Simulation summary

With PET-OMAD-S (machine-learned potential), we obtain for TiRuPtAl (space group P4mm) a bulk modulus K of 203 GPa. With SG4, we obtain for CuGa3P2Te2 (space group P-4m2) a bulk modulus K of 70 GPa. With PET-OMat-S (machine-learned potential), we obtain for La2PtNiN (space group P4/mmm) a bulk modulus K of 105 GPa. With rVV10, we obtain for Pb2ZnI6 (space group P-31m) a bulk modulus K of 17 GPa. With DFT-PBEsol, we obtain for beta-Y2Si2O7 a bulk modulus K of 145 GPa. Experiment gives Y2Si2O7 (γ, P21/c) a bulk modulus of 112 GPa (ceramic). With PET-MAD-S 1.6 (machine-learned potential), we obtain for Ti5NbC3N3 (space group P3m1) a bulk modulus K of 266 GPa. With PET-OMAD-S (machine-learned potential), we obtain for Ga2Al2AsP2Sb (space group Cmm2) a bulk modulus K of 67 GPa. With DFT-r2SCAN, we obtain for TaHfWMo (space group F-43m) a bulk modulus K of 212 GPa. Calculations on CsNaS (space group P-6m2) with PET-OMAD-S (machine-learned potential) yield a bulk modulus K of 21 GPa. With DFT-PBEsol, we obtain for MgYIr2Ga2 (space group P-3m1) a bulk modulus K of 119 GPa. Calculations on Cs2PdS2 (space group Immm) with PET-OMAD-S (machine-learned potential) yield a bulk modulus K of 34 GPa. Calculations on TlYTe2 (space group R3m) with DFT (LDA) yield a bulk modulus K of 40 GPa. With MACE-MPA-0 (machine-learned potential), we obtain for HfNbP2 (space group R3m) a bulk modulus K of 127 GPa. With SevenNet-0 (machine-learned potential), we obtain for LiSrCuCl5F (space group P1) a bulk modulus K of 24 GPa. Calculations on InSnCrF6 (space group P3) with r2SCAN+rVV10 (remark: doubtful) yield a bulk modulus K of 25 GPa. With rVV10, we obtain for Cr2AlGaS6 (space group Cm) a bulk modulus K of 47 GPa. With SevenNet-l3i5 (machine-learned potential), we obtain for La2MoWN6 (space group Pm) (remark: doubtful) a bulk modulus K of 116 GPa. With DFT-PBEsol, we obtain for Li3Y2ScS3Te3 (space group P31m) a bulk modulus K of 42 GPa. With MACE-MPA-0 (machine-learned potential), we obtain for RbKSeS (space group P3m1) a bulk modulus K of 15 GPa. With SevenNet-l3i5 (machine-learned potential), we obtain for SrRhF6 (space group R-3) a bulk modulus K of 15 GPa. With PET-OMat-S (machine-learned potential), we obtain for TiCuAl5 (space group P4/mmm) a bulk modulus K of 94 GPa. With DFT-PBEsol, we obtain for KSnH (space group P21/m) a bulk modulus K of 16 GPa. Calculations on Ti6CSb (space group R-3) with MACE-MPA-0 (machine-learned potential) yield a bulk modulus K of 127 GPa. With DFT-PBEsol, we obtain for LuAu4In (space group Cmmm) a bulk modulus K of 128 GPa. Calculations on Na2YAgBr6 (space group R3) with DFT-r2SCAN yield a bulk modulus K of 13 GPa. With optB88-vdW, we obtain for Li2LaAlO4 (space group I-42m) a bulk modulus K of 115 GPa. With DFT-PBEsol, we obtain for TaTi3Si4 (space group Pmm2) a bulk modulus K of 159 GPa. With PET-OMat-S (machine-learned potential), we obtain for Cd2Zn2SeTe3 (space group Pmm2) a bulk modulus K of 40 GPa. With DFT-PBEsol, we obtain for ZrTaW2Si2 (space group Fmm2) a bulk modulus K of 227 GPa. With DFT-PBEsol, we obtain for BaSeBr (space group Immm) a bulk modulus K of 24 GPa. With DFT-HSE06, we obtain for Co2SnGe2 (space group P-3m1) a bulk modulus K of 139 GPa. Calculations on V4Ta (space group R-3m) with DFT-PBEsol yield a bulk modulus K of 197 GPa.